amorphous TiO₂ with adsorbed O-Mo(PhEt)(PhEt·H)* (OH density 4.1 per nm²) from the addition of bis(ethylbenzene)molybdenum to O-H* with no gas-phase byproduct, reaction Mo(PhEt)(PhEt·H)* + H2 → MoH(PhEt)* + PhEt·H2, 1.46 nm² surface unit cell | r2SCAN+rVV10 (remark: one patch of a glass that a learned potential made; other bonds change too; the precursor's own reaction is doubtful) | length of the new Mo-H bond in the product: 1.69 Å